First-principles data

1. rhombohedral ZnMg5S3Se3 [R3]: LDA formation energy -1.20 eV per atom
2. orthorhombic NiNO2F6 [Cmmm], at 1.5 GPa: r2SCAN+D3(BJ) (remark: without LO-TO splitting) highest zone-center phonon 2442 cm⁻¹